Calculated properties

monoclinic HfO2 in P21/c, Ti on Hf's site next to Zr on Hf's site, charge +1, spin 1/2, about C1 symmetry, nucleus: O with 3 Hf at 2.03 to 2.19 Å, 2.76 Å from the atom with the most spin / DD-PBE0 on HSE06 geometries / isotropic hyperfine interaction with the oxygen-17 nucleus: -7.09 MHz / A_dip(¹⁷O) (A∥ = A_iso + 2A_dip): -7.46 MHz / spin-up minus spin-down electron count in the atom's Voronoi cell: 0.042 electrons
α-cristobalite SiO2(101) with 4.9 single silanols per nm², band of the symmetric N-C stretch of CH2 bonded to C and N (mixed with the rock of CH3 bonded to C; C-C stretch of CH3 bonded to C; one mode per cell) at the reacting site after the step O-H* + Hf(NEt2)4 → O-Hf(NEt2)3* + HNEt2, 1.6 nm² cell / PBEsol (remark: not checked against measurements; the product may have lower forms) / integrated IR absorption intensity per cell, polarised along the surface normal: 0.3 km/mol
SiH₂Cl₂* → SiH₂Cl* + Cl* on the Si-terminated NiSi₂(111) surface with 1.7 PF₃/nm² preadsorbed, lateral cell area: 1.15 nm² / optB88-vdW//rev-vdW-DF2 (remark: the same calculation in rev-vdW-DF2 missed its lab check on clean surfaces' barriers; any barrier to entering the layer is left out; only an estimate, as no saddle converged) / E_TS relative to the gas-phase reactant: -0.02 eV
zinc oxide in P6₃mc, #186, Sn_Zn at an a-type edge threading dislocation, Burgers vector 1/3⟨11-20⟩, line along [0001], glide plane (1-100), core structure: 8 ring, one defect per 10.4 Å of line / r2SCAN (remark: this method missed its lab check in Si) / dislocation binding energy of the defect with charge +2, positive if attractive: 1.10 eV
C₂H₆* → C₂H₅* + H* step on Al-terminated D0₂₃-ZrAl₃(110) / harmonic transition-state theory on r²SCAN+rVV10//rev-vdW-DF2 (remark: the same calculation in rev-vdW-DF2 missed its lab check on barriers) / log10 of the forward rate constant in s⁻¹ at 200 °C: -1.6 / log10 of the forward rate constant in s⁻¹ at 300 °C: 0.6 / log10 of the forward rate constant in s⁻¹ at 400 °C: 2.2 / 300 °C reverse rate constant per site at unit coverages, log10(k/s⁻¹): 2.5 / log10 of the reactive uptake coefficient per gas-surface collision at T = 300 °C: -11.4
complex of one oxygen vacancy and 2 hydrogen atoms near the a-ZrO₂/a-SiO₂ interface, 0.3 Å from interface 1 on the amorphous ZrO₂ side / HSE06 (remark: one site in one model) / total spin magnetisation in charge state -1: 1 μB / largest atomic Hirshfeld spin population, on Zr, charge state -1: 0.35 μB
YAl3N4 in Cm, Pd on Al's site, an ordered alloy, on the 2a site with 4 N neighbours at a mean 1.95 Å / r²SCAN with HSE06 band edges (remark: less sure for a partly filled d or f shell; a charge may not be stable; the host's gap may be too narrow) / (+1/+2) thermodynamic transition level above the valence band edge: 0.91 eV / (+1/+2) thermodynamic transition level below the conduction band edge: 2.80 eV / (0/+1) thermodynamic transition level above the valence band edge: 1.00 eV / (0/+1) thermodynamic transition level below the conduction band edge: 2.71 eV
amorphous phase of In-Ga-Zn-O with 1:3:6 cation stoichiometry, O atom (bonded to 1 In, 1 Ga and 1 Zn; to 1 In, 2 Ga and 1 Zn without the defect; 2.60 Å from the defect) at an O vacancy holding two H (charge +2; as one H on metal and a hydroxyl; the missing O was bonded to 1 Ga and 3 Zn; nearest metals Ga at 1.6 Å, Zn at 2.1 Å, Zn at 2.1 Å, Zn at 2.6 Å and In at 3.4 Å) / HSE06 on r²SCAN geometries (remark: such values missed their lab check; a learned potential made the glass) / C_Q (e²qQ/h) of ¹⁷O: 2.91 MHz
monoclinic zirconia in P2₁/c, #14, substitutional La on the Zr site complexed with a vacant O site, ground-state structure at each charge state q / HSE06 (remark: the supercell may bias an open shell's anisotropy; not checked against measurements) / strain derivative of the formation energy in charge state 0 under tensile biaxial strain in the (001) plane: -135 meV/% / formation energy change per unit tensile strain under [100] uniaxial stress, defect charge 0: -39 meV/%
excess helium atom in a-Ti₃₇Al₂₇C₃₆, ensemble average over cells, no zero-point contribution / PBEsol on rescaled r²SCAN geometries (remark: not checked against measurements; a cell of the glass isn't fully settled; the settled glass's own saddles weren't calculated, which makes the barrier unsure; for H in metallic glasses such barriers are mostly above the measured ones; a learned potential made the glass) / E_a,perm per atom (He gas reference): 2.67 eV
monoclinic (P21/c) HfO2 with Be on 3.12% of the cation sites and compensating vacancies on 1.56% of the O sites, clamped to the polar phase's (001) plane at -2% biaxial strain, in its own lowest orientation, one quasi-random Hf31BeO63 cell / r²SCAN+rVV10 (remark: not checked against measurements) / total energy relative to the ferroelectric orthorhombic (Pca2_1) film: -51.3 meV per formula unit
the reaction PtO(CH2CHCH2)* → Pt(CH2CHCH2)* + O* on Pt(111) / rev-vdW-DF2 / platinum-oxygen distance in the activated complex (bond being broken): 2.39 Å / magnitude of the TS imaginary frequency with the slab atoms held fixed: 130 cm-1 / net adsorbate charge at the transition state from Bader analysis: -0.44 e / ΔE_ZPE‡ for the forward reaction: -0.01 eV